At the r2SCAN+rVV10 level, a top Ni atom (originally bonded to 5 O) carrying 2 Cl and 1 PMe3 (the surface has 2 H on its O atoms) on pristine NiO(100) surface (simulation cell with a 1.38 nm² cross-section parallel to the surface) shows a Bader charge of the Ni atom of 0.99 e, a total Bader charge of the ligands of -1.06 e, an outward displacement of the Ni atom of 1.35 Å, a length of the Ni atom's shortest bond to the surface of 2.04 Å and a number of the Ni atom's remaining bonds to the surface of 2.
According to DFT-r2SCAN, the point defect Ni(Sn) in inverse spinel SnZn2O4 in P4122 (remark: this charge state isn't settled) has a Bader charge of the Ni atom (defect charge +2) of 1.50 e.
At the r2SCAN+rVV10 level, the added Ni atom (originally bonded to 4 Cl) carrying 2 NMe3 on NiCl2(10-14) with one added NiCl2 unit (1.44 nm² cell) shows a Bader charge of the Ni atom of 1.11 e, a total Bader charge of the ligands of 0.30 e, an outward displacement of the Ni atom of 1.14 Å, a length of the Ni atom's shortest bond to the surface of 2.25 Å and a number of the Ni atom's remaining bonds to the surface of 2.